Computed values

* Ba$_2$Pb (Pnma): r2SCAN+rVV10 shear modulus G 11 GPa, elastic modulus 28 GPa